{"compound": "MoSe16W7", "space_group": "P-6m2", "system": "interstitial hydrogen (H(i))", "method": "r²SCAN+rVV10 with HSE06 band edges", "emission linewidth at 300 K for hole capture by the 0 charge state [eV]": 0.19}
{"compound": "Ga4As3P", "space_group": "P-43m", "system": "As on Ga's site", "method": "r²SCAN with HSE06 band edges", "remark": "further charges may be stable", "300 K emission peak width (FWHM) for capture of a CBM electron by the +1 charge state [eV]": 0.24}
{"compound": "stibnite antimony(III) sulfide", "system": "tellurium-for-antimony substitution (Te(Sb)), 4c lattice site at (0.03, 0.25, 0.17) in reduced coordinates", "method": "r²SCAN+rVV10 with HSE06 band edges", "300 K emission peak width (FWHM) for capture of a CBM electron by the 0 charge state [eV]": 0.39}
{"compound": "O11Se2V2", "space_group": "C2/c", "system": "oxygen-site vacancy (v(O)), Wyckoff site 8f, x = 0.15, y = 0.12, z = 0.91", "method": "r²SCAN with HSE06 band edges", "remark": "further charges may be stable", "300 K emission peak width (FWHM) for capture of a CBM electron by the +1 charge state [eV]": 0.63}
{"compound": "B6Ba7O18Zr", "space_group": "R-3", "system": "potassium-for-barium substitution (K(Ba)), Wyckoff site 18f, x = 0.04, y = 0.47, z = 0.31", "method": "r²SCAN with HSE06 band edges", "remark": "further charges may be stable", "300 K emission peak width (FWHM) for capture of a CBM electron by the 0 charge state [eV]": 0.78}
{"compound": "alpha-Ga4GeO8", "space_group": "C2/m", "system": "magnesium-for-gallium substitution (Mg(Ga)), Wyckoff 4i, at 0.24 0 0.64 in direct coordinates", "method": "r²SCAN with HSE06 band edges", "remark": "further charges may be stable", "300 K emission peak width (FWHM) for capture of a CBM electron by the 0 charge state [eV]": 0.69}
{"compound": "In2O5P", "space_group": "P-1", "system": "sulfur-for-oxygen substitution (S(O)), Wyckoff 2i, at 0.26 0.99 0.04 in direct coordinates", "method": "r²SCAN with HSE06 band edges", "300 K emission peak width (FWHM) for capture of a CBM electron by the +1 charge state [eV]": 0.59}
{"compound": "barium chloroplatinate", "space_group": "C2/c", "system": "chlorine-site vacancy (V(Cl)), Wyckoff site 8f, x = 0.02, y = 0.19, z = 0.95", "method": "r²SCAN+rVV10 with HSE06 band edges", "300 K emission peak width (FWHM) for capture of a CBM electron by the +1 charge state [eV]": 0.48}